Computed values

## C (space group Fd-3m), interstitial Fe, charge +2
HSE results
remark: from a small supercell, whose images affect the defect strongly
separation between the iron atom and each of its 3 nearest carbon atoms: 1.74 Å
Fe–C stretching force constant for the 3 nearest C neighbors: 24.4 eV/Å²
4th shortest Fe–C interatomic distance: 1.76 Å
Fe–C stretching force constant for the 4th nearest C atom: 19.9 eV/Å²
distance from Fe to each of its 5th through 7th closest C neighbors: 1.88 Å
Fe–C stretching force constant for the 5th to 7th nearest C atoms: 16.6 eV/Å²